Simulation summary

[r2SCAN+D3(BJ)] trigonal ZnGa2GeO6 (P-3m1) (remark: without LO-TO splitting): highest phonon wavenumber at q = 0 (without LO–TO splitting) = 829 cm⁻¹
[r2SCAN] tetragonal Cd2SSe (I-42d) (remark: without LO-TO splitting): highest phonon wavenumber at q = 0 (without LO–TO splitting) = 275 cm⁻¹
[PBEsol] orthorhombic Li3Lu2ScPt3Sn3 (Imm2), lattice parameters set to Li3Lu2ScPt3Ge3 values (remark: without LO-TO splitting): highest phonon wavenumber at q = 0 (without LO–TO splitting) = 415 cm⁻¹
[r2SCAN+D3(BJ)] monoclinic CH4 (C2/c), at 2 GPa (remark: without LO-TO splitting): highest phonon wavenumber at q = 0 (without LO–TO splitting) = 3194 cm⁻¹
[r2SCAN] orthorhombic Cu3NbS2Te2 (Cmm2) (remark: without LO-TO splitting): highest phonon wavenumber at q = 0 (without LO–TO splitting) = 418 cm⁻¹
[PBEsol] monoclinic Pb2GeSiO8 (C2/m) (remark: without LO-TO splitting): highest phonon wavenumber at q = 0 (without LO–TO splitting) = 729 cm⁻¹
[PBEsol] tetragonal LaHg3Al (I4mm) (remark: without LO-TO splitting): highest phonon wavenumber at q = 0 (without LO–TO splitting) = 308 cm⁻¹
[r2SCAN] cubic Ti2CoGa (F-43m) (remark: doubtful; without LO-TO splitting): highest phonon wavenumber at q = 0 (without LO–TO splitting) = 285 cm⁻¹
[rVV10] triclinic LiSe8 (P-1) (remark: without LO-TO splitting): highest phonon wavenumber at q = 0 (without LO–TO splitting) = 349 cm⁻¹
[HSE06] Mg6Ir2Rh (P-3m1) (remark: without LO-TO splitting): highest phonon wavenumber at q = 0 (without LO–TO splitting) = 352 cm⁻¹
[SevenNet-l3i5 (machine-learned potential)] hexagonal SrAu2Al3 (P6/mmm) (remark: without LO-TO splitting): highest phonon wavenumber at q = 0 (without LO–TO splitting) = 298 cm⁻¹
[EAM (force field)] TaNi5 (F-43m), +2.4% uniaxial strain along [111] (remark: without LO-TO splitting): highest phonon wavenumber at q = 0 (without LO–TO splitting) = 458 cm⁻¹
[r2SCAN] In4Sb3Bi (P-43m), +4.5% biaxial strain in the (001) plane (remark: without LO-TO splitting): highest phonon wavenumber at q = 0 (without LO–TO splitting) = 159 cm⁻¹
[LDA] rhombohedral PbHg3SeTe3 (R3m) (remark: without LO-TO splitting): highest phonon wavenumber at q = 0 (without LO–TO splitting) = 160 cm⁻¹
[r2SCAN] monoclinic KNaTl2O2 (Cm) (remark: without LO-TO splitting): highest phonon wavenumber at q = 0 (without LO–TO splitting) = 363 cm⁻¹
[r2SCAN] Cu3Au-type ZnPt3 (remark: without LO-TO splitting): highest phonon wavenumber at q = 0 (without LO–TO splitting) = 194 cm⁻¹